First-principles data

PBEsol ΔSCF on r²SCAN+rVV10 geometries run on dehydrated a-SiO2 surface carrying free OH groups (1.4 per nm²) alongside strained, exposed Si atoms, F atom (bonded to Si of the surface; F-surface Si 1.58 Å) of reacted NF3 (split into FNO (with O from the slab, with no bond to the surface) and 2 × F (on Si)), adsorption density 0.69 nm⁻² (remark: its lab check passed, but had no case like this; one small patch, and a learned potential made the glass; the surface is metastable, as it has a lower form; other products may be lower) finished: F 1s core ionization energy (relative to the vacuum level of the surface with no adsorbate, calibrated using one experimental peak) = 692.47 eV
PBEsol ΔSCF on r²SCAN+rVV10 geometries run on bare AlN(10-10), F atom (in F3Si; bonded to Si, and to Al of the surface) of reacted SiF4 (split into F3Si (on Al and N) and F (on Al)), coverage 1.08 per nm² (remark: its lab check passed, but had no case like this; other products may be lower) finished: F 1s core ionization energy (relative to the vacuum level of the surface with no adsorbate, calibrated using one experimental peak) = 692.84 eV
PBEsol ΔSCF on r²SCAN+rVV10 geometries run on gaseous gallium trifluoride (GaF3), F atom (bonded to Ga; one of 3 alike), molecule in vacuo (remark: its lab check passed, but lacked some of these elements) finished: F 1s core ionization energy (vacuum-level reference, calibrated using one measured peak) = 692.83 eV, F 1s binding energy shift relative to F bonded to H in gas-phase HF = -1.48 eV
r²SCAN ΔSCF on r²SCAN+rVV10 geometries run on β-Si3N4(0001) surface with 6.0 NH2 and 6.0 NH groups per nm², F atom (in a molecule with no bond to the surface; bonded to H; accepting an H bond from N, donating an H bond to N) of intact adsorbed HF, adsorption density 0.67 nm⁻² (remark: its lab check passed, but had no case like this) finished: F 1s core ionization energy (relative to the vacuum level of the surface with no adsorbate, calibrated using one experimental peak) = 688.95 eV
r²SCAN ΔSCF on r²SCAN+rVV10 geometries run on hydroxylated α-Al2O3(0001) (15.3 bridging OH/nm²), F atom (bonded to W; accepting an H bond from O; one of 5 alike) of intact adsorbed WF6, adsorption density 0.73 nm⁻² (remark: its lab check passed, but had no case like this; a bond of the surface opens; less sure, as electrons probably drifted into a level that the hole pulls down) finished: F 1s core ionization energy (relative to the vacuum level of the surface with no adsorbate, calibrated using one experimental peak) = 689.33 eV
PBEsol ΔSCF on r²SCAN+rVV10 geometries run on bare (110)-oriented molybdenum surface, F atom (bonded to C; F-C 1.34 Å; one of 3 alike) of intact adsorbed hexafluoroacetylacetone (enol), adsorption density 0.89 nm⁻² (remark: its lab check passed, but had no case like this) finished: binding energy of the F 1s photoemission line (zero at the Fermi level, calibrated using one measured line) = 687.61 eV
PBEsol ΔSCF on r²SCAN+rVV10 geometries run on bare (110)-oriented tungsten surface, F atom (bonded to 3 W of the surface; one of 2 alike) of reacted NF3 (split into N (on W) and 3 × F (on W)), adsorption density 0.88 nm⁻² (remark: its lab check passed, but had no case like this; other products may be lower) finished: binding energy of the F 1s photoemission line (zero at the Fermi level, calibrated using one measured line) = 685.09 eV
RPBE ΔSCF on r²SCAN+rVV10 geometries run on bare (111)-oriented rhodium surface, F atom (in F5Mo; bonded to Mo, and to Rh of the surface; F-Mo 2.04 Å, F-surface Rh 2.23 Å; one of 2 alike) of the adsorbed product of the step MoF6 → MoF5* + F*, adsorption density 1.01 nm⁻² (remark: its lab check passed, but had no case like this; the product may have lower forms) finished: binding energy of the F 1s photoemission line (zero at the Fermi level, calibrated using one measured line) = 683.16 eV
HSE06 ΔSCF on r²SCAN+rVV10 geometries run on a-HfO2 (6.7 OH/nm²), F atom (bonded to C; one of 5 alike) of intact adsorbed hexafluoroacetylacetone (enol), adsorption density 0.84 nm⁻² (remark: its lab check passed, but had no case like this; one small patch, and a learned potential made the glass; at best metastable, as a reacted form is lower; a bond of the surface opens) finished: F 1s core ionization energy (relative to the vacuum level of the surface with no adsorbate, calibrated using one experimental peak) = 693.03 eV
PBEsol ΔSCF on r²SCAN+rVV10 geometries run on bare (0001)-oriented ruthenium surface, F atom (bonded to 3 Ru of the surface; one of 3 alike) of the adsorbed product of the step WF4* → WF3* + F* (earlier: WF6 dissociates at its bond to F, then the fragment gives F to the face), adsorption density 0.99 nm⁻² (remark: its lab check passed, but had no case like this; the product may have lower forms) finished: binding energy of the F 1s photoemission line (zero at the Fermi level, calibrated using one measured line) = 683.31 eV
PBEsol ΔSCF on r²SCAN+rVV10 geometries run on clean C54-TiSi2(001) slab, F atom (bonded to Ti of the surface; one of 2 alike) of reacted F2 (split into 2 × F (on Ti)), adsorption density 0.64 nm⁻² (remark: its lab check passed, but had no case like this; the thin slab distorts; the surface is metastable, as it has a lower form; other products may be lower) finished: binding energy of the F 1s photoemission line (zero at the Fermi level, calibrated using one measured line) = 683.84 eV
r²SCAN ΔSCF on r²SCAN+rVV10 geometries run on bare Ir(111), F atom (bonded to C; one of 3 alike) of intact adsorbed CF3COOH, coverage 0.98 per nm² (remark: its lab check passed, but had no case like this) finished: binding energy of the F 1s photoemission line (zero at the Fermi level, calibrated using one measured line) = 686.88 eV
PBEsol ΔSCF on r²SCAN+rVV10 geometries run on surface-fluorinated monoclinic ZrO2(001) bearing 7.5 bridging fluorine atoms per square nanometer, surface F atom (bonded to 2 Zr; level with the surface's top heavy atom; one of 4 alike) (remark: its lab check passed, but had no case like this) finished: F 1s core ionization energy (vacuum-level reference, calibrated using one measured peak) = 690.57 eV
r²SCAN ΔSCF on r²SCAN+rVV10 geometries run on p(2×2) asymmetric-dimer reconstruction of clean Si(100), F atom (bonded to Si of the surface; one of 3 alike) of reacted ClF3 (split into Cl (on Si) and 3 × F (on Si)), adsorption density 0.85 nm⁻² (remark: other products may be lower) finished: F 1s core ionization energy (relative to the vacuum level of the surface with no adsorbate, calibrated using one experimental peak) = 690.52 eV
RPBE ΔSCF on r²SCAN+rVV10 geometries run on fully oxygen-covered TiN(111), with the O adatoms extending the N sublattice and a third of them carrying H, F atom (in C4HF5, which has no bond to the surface; bonded to C; F-C 1.32 Å; one of 4 alike) of reacted hexafluorobutadiene (split into C4HF5 (with H from the slab, with no bond to the surface) and HF (with H from the slab, with no bond to the surface)), adsorption density 1.08 nm⁻² (remark: its lab check passed, but had no case like this; an idealized termination; other products may be lower) finished: binding energy of the F 1s photoemission line (zero at the Fermi level, calibrated using one measured line) = 687.60 eV
PBEsol ΔSCF on r²SCAN+rVV10 geometries run on clean RuAl(110) slab, F atom (in F4W; bonded to W, and to Al of the surface) of reacted WF6 (split into F4W (on Al and Ru) and 2 × F (on Al and Ru)), adsorption density 1.00 nm⁻² (remark: its lab check passed, but had no case like this; other products may be lower) finished: binding energy of the F 1s photoemission line (zero at the Fermi level, calibrated using one measured line) = 685.21 eV